Computed values

formula; symmetry; theory; formation energy per atom [eV/atom]
Mn2Cu4GaAl; P4/mmm; r²SCAN; -0.18